Calculations on CsZnBiBr₆ (space group P312) (on the lattice of CsCdBiBr6) with r2SCAN (remark: without LO-TO splitting) yield a highest zone-center phonon frequency of 163 cm-1.